Simulation summary

[DFT-HSE06] interstitial oxygen near the interface between amorphous Al2O3 and the underlying amorphous InGa3Zn2O8, 1.6 Å into the amorphous InGa3Zn2O8 from interface 2, bonded to 1 O at charge +2, bonded to 2 Ga + 1 Zn at charge -2 (remark: one site in one model; includes a wider rearrangement of the stack; not converged with the cell's size; this method missed its lab check; includes rebonding): vertical level above valence band of amorphous InGa3Zn2O8 (charge +2 to +1) = 3.15 eV, relaxation energy after the vertical transition (charge +2 to +1) = 1.96 eV, mass-weighted displacement ΔQ between the charge states (+2/+1) = 13.7 amu^½ Å